First-principles data

ScAl2P3 (space group No. 187), point defect v_Al×, 24-atom cell, from the pure elements by GGA-PBEsol => energy of formation 3.25 eV
RhPt2 (space group No. 141) by OFR2 => calculated band-gap energy 0.00 eV
Hf3Ta2S2Se8 (space group No. 8), two-dimensional (2D) nanosheet, 1 layer by SG4 => density of states within about 0.2 eV of the Fermi energy 0.372 states/eV per atom
Ag7Al (space group Fm-3m), Ga substituting for Al, 1 in 4 by BEEF-vdW (remark: doubtful) => density of states within about 0.4 eV of the Fermi energy 0.247 states/eV per atom
PdNi5Te4Se4 (space group Imm2) by HSE => density of states within about 0.4 eV of the Fermi energy 0.427 states/eV per atom
TeAsCl, two-dimensional (2D) nanosheet by N12 (remark: doubtful) => E_vac − E_VBM 5.08 eV
ZrRuRhGa (space group F-43m), Hf substituting for Zr, 1 in 8 by r²SCAN => density of states within about 0.4 eV of the Fermi energy 0.140 states/eV per atom
SrWGaO5 (space group No. 15) by r²SCAN => ΔEf -2.49 eV/atom